compound; symmetry; case; method; result
monoclinic LiV3O8 (lithium trivanadate); P21/m; neutral O vacancy (Vac_O) (site 5 of 8), 48-atom simulation cell; r2SCAN; "average outward relaxation of the first-neighbor shell around the defect 0.389 Å; maximum host-atom displacement 0.419 Å"
monoclinic Cd2 Hg2 Mg1 Se10 Zn5; Pm; -; PET-OMAD-S (machine-learned potential); ΔHf -0.59 eV/atom